Mo5Sn (Cmmm), on the lattice of Ta5Sn | PBEsol | density of states within about 0.2 eV of the Fermi energy: 1.077 states/eV per atom
W4Mo3 (R-3m), +1.2% biaxial strain in the (0001) plane | PBEsol | density of states within about 0.2 eV of the Fermi energy: 0.513 states/eV per atom | E(ε) − E(0): 7.041 meV/atom | avg. in-plane stress (+ = tension): 6.005 GPa
CdAg3 (P63/mmc) | PBEsol | density of states within about 0.2 eV of the Fermi energy: 0.252 states/eV per atom
TiRhCu2Ni2 (Imm2) | MVS | density of states within about 0.2 eV of the Fermi energy: 0.740 states/eV per atom